{"compound": "Cs2Zr(BO3)2", "space_group": "R-3m", "system": "(0001) face", "method": "band alignment in G0W0 (on r2SCAN's bands)", "G0W0 ionization potential [eV]": 4.71, "one-shot GW electron affinity at the most stable facet [eV]": -1.52}
{"compound": "Lu2Se2S", "space_group": "Fddd", "system": "(100) face", "method": "band alignment in G0W0 (on r2SCAN's bands)", "G0W0 ionization potential [eV]": 6.53, "one-shot GW electron affinity at the most stable facet [eV]": 3.90}
{"compound": "CsSmCdTe3", "space_group": "Cmcm", "system": "(010) face", "method": "band alignment in G0W0 (on r2SCAN's bands)", "remark": "4f levels left out", "G0W0 ionization potential [eV]": 3.80, "G0W0 electron affinity [eV]": 0.96}
{"compound": "LiGe2N3", "space_group": "Cmc21", "system": "(110) surface", "method": "band alignment in G0W0 (on r2SCAN's bands)", "remark": "about 0.4 eV more on a face of like energy", "G0W0 ionization potential [eV]": 7.12, "G0W0 electron affinity [eV]": 2.30}
{"compound": "RaTaO2N", "space_group": "P4/mmm", "system": "(201) face", "method": "band alignment in G0W0 (on r2SCAN's bands)", "remark": "about 0.9 eV more on a face of like energy", "G0W0 ionization potential [eV]": 4.46, "G0W0 electron affinity [eV]": 3.05}
{"compound": "In3AsO7", "space_group": "Cmcm", "system": "(011) face", "method": "band alignment in G0W0 (on r2SCAN's bands)", "remark": "the crystal distorts in a learned potential", "G0W0 ionization potential [eV]": 8.56, "one-shot GW electron affinity at the most stable facet [eV]": 5.66}
{"compound": "Al4CO4 (aluminum tetraoxycarbide)", "space_group": "Cmc21", "system": "(100) face", "method": "band alignment in G0W0 (on r2SCAN's bands)", "G0W0 ionization potential [eV]": 8.29, "G0W0 electron affinity [eV]": 2.02}
{"compound": "SiSe2 (silicon diselenide)", "space_group": "Fdd2", "system": "(111) face", "method": "band alignment in G0W0 (on r2SCAN's bands)", "remark": "from the mean of two faces 0.5 eV apart", "G0W0 ionization potential [eV]": 7.11, "G0W0 electron affinity [eV]": 3.28, "height of the G0W0 conduction band minimum above the proton reduction level at pH 7 [eV]": 0.75, "O₂/H₂O redox energy at pH 7 relative to the G0W0 quasiparticle VBM [eV]": 1.85, "limiting driving force for water splitting at pH 7 on the most stable surface (G0W0) [eV]": 0.75}
{"compound": "RaSr3Ti4O12", "space_group": "I4mm", "system": "(100) surface", "method": "band alignment in G0W0 (on r2SCAN's bands)", "remark": "from the mean of two faces 3.1 eV apart", "G0W0 ionization potential [eV]": 5.87, "one-shot GW electron affinity at the most stable facet [eV]": 2.26}
{"compound": "Ba3SrTi4O12", "space_group": "I4mm", "system": "(310) face", "method": "band alignment in G0W0 (on r2SCAN's bands)", "remark": "a learned potential puts a cut that couldn't be used 0.13 J/m² lower", "G0W0 ionization potential [eV]": 6.63, "one-shot GW electron affinity at the most stable facet [eV]": 3.08}
{"compound": "defect chalcopyrite HgGa2S4", "space_group": "I-4", "system": "(100) surface", "method": "band alignment in G0W0 (on r2SCAN's bands)", "remark": "about 0.6 eV less on a face of like energy", "G0W0 ionization potential [eV]": 8.04, "one-shot GW electron affinity at the most stable facet [eV]": 5.01}
{"compound": "Y2HfS5", "space_group": "Pnma", "system": "(011) surface", "method": "band alignment in G0W0 (on r2SCAN's bands)", "G0W0 ionization potential [eV]": 5.64, "G0W0 electron affinity [eV]": 3.31}
{"compound": "SbTeSe2", "space_group": "P1", "system": "(100) face", "method": "band alignment in G0W0 (on r2SCAN's bands)", "remark": "a learned potential puts a cut that couldn't be used 0.09 J/m² lower", "G0W0 ionization potential [eV]": 5.66, "one-shot GW electron affinity at the most stable facet [eV]": 5.01}
{"compound": "Cd4TeSeS2", "space_group": "I-42m", "system": "(110) face", "method": "band alignment in G0W0 (on r2SCAN's bands)", "G0W0 ionization potential [eV]": 6.76, "one-shot GW electron affinity at the most stable facet [eV]": 4.93}
{"compound": "Ga3BN4", "space_group": "Cm", "system": "(010) face", "method": "band alignment in G0W0 (on r2SCAN's bands)", "remark": "the crystal distorts in a learned potential", "G0W0 ionization potential [eV]": 6.56, "one-shot GW electron affinity at the most stable facet [eV]": 2.57}
{"compound": "Ge3As2Se6", "space_group": "R-3m", "system": "(0001) face", "method": "band alignment in G0W0 (on r2SCAN's bands)", "remark": "the crystal distorts in a learned potential", "G0W0 ionization potential [eV]": 5.22, "one-shot GW electron affinity at the most stable facet [eV]": 4.72}